Simulation summary

Compound & Symmetry & System & Theory & Remark & Result \\
\hline
monoclinic HfO2 & P2_1/c, No. 14 & H–Nb complex (H(i)–Nb(Hf)), in its lowest form at each charge & DD-r²SCAN & the supercell may bias an open shell's anisotropy; not checked against measurements & change in formation energy per unit tensile biaxial strain in the (001) plane for charge state -1 with the Fermi level at the valence band maximum -100 meV/%; strain derivative of the defect formation energy under uniaxial tension along [100], charge state -1, Fermi level at the VBM -69 meV/% \\
alpha-quartz O2Si & - & Al–Al complex (Al(Si)–Al(Si)), in its lowest form at each charge & HSEsol & the supercell may bias an open shell's anisotropy; not checked against measurements & change in formation energy per unit tensile biaxial strain in the (001) plane for charge state -1 with the Fermi level at the valence band maximum -86 meV/%; strain derivative of the defect formation energy for uniaxial stress along [100] (tensile strain positive), charge state -1, E_F at the VBM, minimum over defect orientations -51 meV/%; strain coefficient of the formation energy (tension positive) for uniaxial loading along [100] with free lateral relaxation, most positive over orientations, charge -1, Fermi level at E_V -30 meV/% \\